Calculated properties

an isolated pair of neutral Na and Fe atoms, lowest electronic state found, head-on collision, by centre-of-mass energy by scalar-relativistic Hartree-Fock (remark: not checked against measurements) -> classical turning point at 1000 eV 0.4156 Å, classical turning point at 3000 eV 0.2697 Å
the reactant complex of the gas-phase ligand exchange CuCl + Zn(C2H5)2 → Cu(C2H5) + Zn(C2H5)Cl, singlet by ωB97X-D3(BJ) -> copper–chlorine distance for the bond that the reaction cleaves 2.09 Å, Cu-Cl Mayer bond order (bond broken by the reaction) 0.94, zinc–carbon distance for the bond that the reaction cleaves 2.09 Å, Zn-C Mayer bond order (bond broken by the reaction) 0.61, d(Cu–C) for the bond formed by the reaction 2.04 Å, Cu–C Mayer BO (bond made in the reaction) 0.48
gas-phase ligand exchange IrCp(CO)2 + Al(CH3)3 → Ir(CH3)(CO)2 + Al(CH3)2Cp by transition-state theory with Eckart tunneling on ωB97M-V//ωB97X-D3(BJ) (remark: not checked against measurements; one step's saddle wasn't found in DFT) -> log₁₀ reaction probability per collision (100 °C, high-pressure limit) -22.4, log₁₀ reaction probability per collision (200 °C, high-pressure limit) -18.1, log₁₀ reaction probability per collision (300 °C, high-pressure limit) -15.8, log₁₀ reaction probability per collision (400 °C, high-pressure limit) -14.3
the gas-phase dissociative electron attachment e⁻ + PhNHMe → C7H8N⁻ (SMILES C[N]c1ccccc1) + H, parent molecule: N-methylaniline by PBE0-D3(BJ)//ωB97X-D3(BJ) (remark: not checked against measurements) -> 0 K thermochemical threshold energy 2.18 eV
3C-silicon carbide, scandium dopant on a silicon site (Sc_{Si}) by DFT (r2SCAN) -> Bader charge of the Sc atom in charge state -1 1.72 e
initially bare Si0.5Ge0.5(100), with buckled dimers (p(2×2)), after adsorbing 9.8 F per nm², removal of one surface atom as SiF4(g), 1.23 nm² cell by r2SCAN+rVV10 (remark: not checked against measurements; a rebuilt layer, which a real surface needn't reach; an upper bound; one random arrangement of the alloy) -> ΔE_removal at the most favorable site found, with any ligands drawn from the surface 1.44 eV
amorphous In-Ga-O with In:Ga = 3:1, In atom (neighbours O at 2.11, 2.14, 2.16 and 2.21 Å; nearest metal In at 2.90 Å; 2.14 Å from the defect) with the most spin in its sphere at an O vacancy holding one H (charge 0; as H on metal; the missing O was bonded to 2 In and 1 Ga; nearest metals In at 2.0 Å, In at 2.1 Å, In at 3.4 Å, In at 3.5 Å and In at 3.7 Å) by DFT (r2SCAN) (remark: a learned potential made the glass; this form is never the stable one in HSE06) -> atomic s spin population ρ_s in the PAW sphere 0.083 electrons, p spin population ρ_p inside the atom's PAW sphere 0.063 electrons, d component of the site-projected spin magnetisation (PAW sphere) 0.009 electrons
an isolated pair of neutral I and Hf atoms, lowest electronic state found, relative to the separate atoms by scalar-relativistic PBE0 (remark: not checked against measurements) -> V(r = 0.9 Å) 461.1 eV, V(r = 1 Å) 297.1 eV
OH on Te's site in free-standing monolayer 2H-MoTe2 by rev-vdW-DF2 (remark: the same atoms are lower as another defect; such values missed their lab check) -> donor level (0/+) above E_v 0.70 eV, donor level (0/+) below E_c 0.41 eV, absolute (+1/0) transition level (vacuum level = 0) -4.38 eV, acceptor level (-/0) above E_v 1.22 eV, acceptor level (-/0) below E_c -0.11 eV, absolute (0/-1) transition level (vacuum level = 0) -3.86 eV
single Cu adatom on a pseudomorphic Ni overlayer two atomic layers thick on Cu(100) by transition-state theory on r2SCAN+rVV10 with PBEsol's prefactor (remark: not checked against measurements; the added element's arrangement is assumed; the prefactor is assumed, and may be tenfold off) -> adatom-surface atom exchange rate per path at 25 °C 1.5e-05 s⁻¹, adatom-surface atom exchange rate per path at 100 °C 0.046 s⁻¹, adatom-surface atom exchange rate per path at 250 °C 450 s⁻¹, adatom-surface atom exchange rate per path at 400 °C 72000 s⁻¹
alpha-quartz silica (space group P3₂21), defect pair of interstitial copper and a carbon dopant on a silicon site (Cuᵢ–C_{Si}), most stable geometry for each charge state by hybrid DFT (HSE06) (remark: not checked against measurements) -> formation enthalpy change ΔH_f of the defect (q = +1, E_F = E_VBM) at -1.5% hydrostatic volumetric strain -88 meV, formation enthalpy change ΔH_f of the defect (q = +1, E_F = E_VBM) at +1.5% hydrostatic volumetric strain 96 meV, strain-induced shift in formation energy under -2% in-plane biaxial strain on (001), q = +1, E_F = E_VBM -176 meV, ΔE_form (-1% strain, uniaxial stress ∥ [100], q = +1, E_F at VBM, most stable orientation) -63 meV, ΔE_form (+1% strain, uniaxial stress ∥ [100], q = +1, E_F at VBM, most stable orientation) 30 meV
ZrO₂ in the polar orthorhombic Pca2_1 structure doped with Sn at 6.25% of cation sites and containing uncompensated O vacancies at 3.12% of O sites, zero stress, one Zr₃₀Sn₂O₆₂ special quasirandom structure (SQS) by hybrid DFT (HSE06) (remark: not checked against measurements) -> Hill bulk modulus, B_H 182 GPa, Hill average of the shear modulus, μ_H 96 GPa
amorphous InGaZnO_x (In/Ga/Zn molar ratio 4/1/1), In atom (bonded to 5 O; to 6 O without the defect; 2.53 Å from the defect) at an O vacancy (charge +2; the missing O was bonded to 2 In, 1 Ga and 1 Zn; nearest metals Ga at 2.3 Å, In at 2.3 Å, In at 2.5 Å, Zn at 2.7 Å and In at 3.6 Å) by HSE06 on r2SCAN geometries (remark: such values missed their lab check, which had only other elements; a learned potential made the glass; includes a lasting rearrangement of the glass) -> ¹¹⁵In quadrupolar coupling constant C_Q 178 MHz
a-InGaZnO₄ at a low density of 5.53 g/cm³, O atom (bonded to 1 In, 1 Ga and 1 Zn at 1.82 to 2.10 Å), undefected host, quenched structure no. 2 by r2SCAN with semicore states (remark: such values missed their lab check; a learned potential made the glass; the sign means little, as η is near 1) -> NQCC C_Q for ¹⁷O 4.95 MHz
O in place of one Ni atom 4.0 Å below the Ni/Si-terminated NiSi(111) surface, axes b < a < c, O relaxes off the site by rev-vdW-DF2 (remark: a whole plane shifted sideways, so it may depend on the slab's size) -> z(O) − z(top atoms of clean surface) -4.37 Å, deviation of the oxygen atom from the regular lattice position 1.09 Å, shortest d(O–Si) 1.77 Å, Bader charge on O -1.70 e, maximum host-atom displacement Δr_max 0.29 Å
HfO₂ on GaAs(001) (Ga-term.), Ga atom (bonded to 4 As at 2.44 to 2.48 Å; 6.2 Å into the GaAs from the interface) in a stack by hybrid DFT (HSE06) (remark: one small model of the interface) -> ground-state IAO charge of Ga 0.08 e
gaseous RhCl(PF3), name: chloro(trifluorophosphine)rhodium by ωB97M-V without VV10//ωB97X-D3(BJ) (remark: not checked against measurements; a ground state's spin is unsure) -> mean static electronic polarizability ⟨α⟩ 11.2 Å³
5-atom Rh cluster on the β-Si₃N₄(101̄0) surface terminated by 4.5 NH₂ and 4.5 NH per nm², most stable cluster geometry obtained, surface reaction not included by r2SCAN+rVV10 (remark: this method missed its lab check; may include a change of the surface itself; an atom lies within the surface) -> E_f/atom, referenced to the bulk metal 2.34 eV, mean adsorption energy per atom relative to free atoms (positive = exothermic) 3.45 eV, fragmentation energy into adsorbed clusters of 3 and 2 atoms 3.61 eV
Al1 C1 Ti2 (space group P6₃/mmc), oxygen trapped by the titanium vacancy, O adjacent to 3 Ti, after one Al hops from its regular site into the Ti vacancy by DFT (r2SCAN) -> minimum O-Ti distance 1.96 Å, O–vacancy distance (vacancy on the nearest ideal Al site) 1.17 Å
gaseous InMePh⁺, singlet, cation of: methyl(phenyl)indium by ωB97X-D3(BJ) -> stockholder (Hirshfeld) charge on In 0.90 e, total Hirshfeld charge of the methyl group 0.01 e, Hirshfeld charge on the phenyl ligand 0.09 e
W_Ti substitutional defect at the (131) twin boundary in C54-type TiSi₂, substituting on the most open Ti site, one solute atom per 0.73 nm², with a the shortest axis and c the longest by DFT (r2SCAN) (remark: not checked against measurements) -> segregation energy relative to a substitutional site in bulk TiSi₂ (negative = favorable segregation) 0.54 eV
the gas-phase dissociation HfCl(NMe2)2⁺ → Hf(NMe2)2⁺ + Cl by ωB97M-V//ωB97X-D3(BJ) (remark: not checked against measurements) -> fragmentation energy at 0 K 5.05 eV
alpha-tellurium dioxide, chlorine dopant on an oxygen site (Cl_{O}) by hybrid DFT (HSE06) (remark: the host's gap may be too narrow; this method missed its lab check) -> transition level (-/+) above E_v 2.97 eV, transition level (-/+) below E_c 1.23 eV
gas-phase dissociation MoCpCl(CO)⁻ → MoCp(CO) + Cl⁻ by ωB97M-V//ωB97X-D3(BJ) (remark: not checked against measurements; a ground state's spin is unsure) -> fragmentation energy at 0 K 2.41 eV
reaction AlCpI* → AlI* + (Cp)* on Al-terminated Al3Ti(110) by rev-vdW-DF2 (remark: this method puts whole depositions too far uphill) -> reaction energy at infinite separation of the adsorbed species 0.39 eV
(001) face of bare monoclinic HfO₂, ordered monolayer of the amine C6H7N (R-NH2 → RNH2*, R = phenyl), 3.79 × 10¹⁴ molecules/cm², 2 per cell by rev-vdW-DF2 (remark: this kind of calculation missed its lab check; such changes were mostly too negative) -> work function shift relative to the uncoated surface, from the vacuum potential step in the absence of band bending -1.81 eV
Mg + Cu system (two neutral atoms in free space), lowest-energy state found, zero impact parameter, as a function of c.m. collision energy by scalar-relativistic PBE0 (remark: not checked against measurements) -> classical turning point at 1 eV 1.818 Å, classical turning point at 3 eV 1.646 Å, classical turning point at 10 eV 1.381 Å, classical turning point at 30 eV 1.125 Å, classical turning point at 100 eV 0.875 Å, classical turning point at 300 eV 0.655 Å
aqueous [Ni(C3H2O4)(H2O)4], octahedral, triplet, ligand bound by 2 carboxyl O; ligand, in any protonation state: malonate by ωB97M-V/SMD//B3LYP-D4 with 12 explicit outer waters -> net IAO charge on the outer-sphere waters 0.05 e
Te-alloyed anatase TiO₂ with 3 Te on the Ti sublattice per 8 formula units, disorder modeled by one quasirandom supercell at zero stress by DFT (PBEsol) (remark: the same calculation in r2SCAN+rVV10 missed its lab check; the anatase cell is partly reconstructed; these methods wrongly put other TiO2 phases below rutile) -> relative energy (rutile = 0) -33.5 meV per formula unit
nitrogen-on-oxygen substitutional defect in amorphous indium-gallium-zinc oxide (In:Ga:Zn molar ratio of 4:2:3), oxygen site, original nearest neighbors: Ga 1.80 Å, Zn 1.89 Å, In 2.14 Å by DFT (r2SCAN) (remark: a learned potential made the glass; not checked against measurements, and a related check on crystals missed; a single hole may be bound too weakly; one site in one model) -> effective correlation energy U -0.26 eV
surface reaction Si₂H₆_ad → SiH₃SiH₂_ad + H_ad on Si-terminated MoSi₂(112) (tetragonal phase) in the presence of 12.1 coadsorbed O per nm², supercell area of 1.24 nm² by optB88-vdW//rev-vdW-DF2 (remark: the same calculation in rev-vdW-DF2 missed its lab check on clean surfaces' barriers; the layer has a lower arrangement that the search missed; the surface itself rearranges; may include a further rebuilding of the surface; it binds differently on the clean surface) -> change in apparent activation energy relative to the clean surface, both measured from the gas phase 0.48 eV
gas-phase dissociation Ge(tBu)Cl3⁺ → GeCl3⁺ + tBu by ωB97M-V//ωB97X-D3(BJ) (remark: not checked against measurements) -> fragmentation energy at 0 K 2.17 eV